compound; case; functional; remark; result
reaction Mo(CH2CHCH2)Cp(CO)2* → Mo(CH2CHCH2)(CO)2* + (Cp)* on Mo(110); -; r2SCAN+rVV10//rev-vdW-DF2; "the same calculation in rev-vdW-DF2 missed its lab check; it probably has a faster way to split; DFT didn't follow the whole path"; "barrier height from the adsorbed reactant to the transition state 1.61 eV; ETS relative to the gas-phase reactant -4.14 eV"
amorphous InGaZnO4 (cooled at 270 K/ps); "Ga atom (neighbours O at 1.81, 1.84 and 1.94 Å; H at 1.54 Å; nearest metal In at 2.94 Å; 1.54 Å from the defect) at an O vacancy holding one H (charge -1; as H on metal; the missing O was bonded to 2 In and 1 Ga; nearest metals In at 1.8 Å, Ga at 2.1 Å, In at 2.4 Å, In at 3.5 Å and Ga at 3.5 Å)"; r²SCAN; "not checked against measurements; a learned potential made the glass; it may ionize in a larger cell; metals trap two of the electrons, and in HSE06 such forms are almost never as stable as charge +1; without the cell's charged background, about 0.2 eV higher per unit of positive charge; with the core hole its sign may differ"; "initial-state gallium 1s core-electron binding energy minus its mean value in the film without defects -0.22 eV; ΔEB(Ga 1s, initial state) with respect to the same site in the defect-free cell -0.09 eV"